DFT results

According to r²SCAN with spin–orbit coupling, Mn6CoIr (Amm2) has an orbital moments (spins along a, Ir) of 0.024 μB and an orbital moments (spins along c, Ir) of 0.026 μB.